O at the asymmetric 61.9° grain boundary (1 -5 5)/(-7 -1 1) (Σ17) in bcc Mo (minimum-energy arrangement found, solute density 2.82 atoms nm⁻²) was studied in r2SCAN (remark: not checked against measurements; the solute changed the boundary's structure; a lower structure may exist), where its mean solute segregation energy relative to the most stable bulk Mo site (negative for binding) equals -2.59 eV.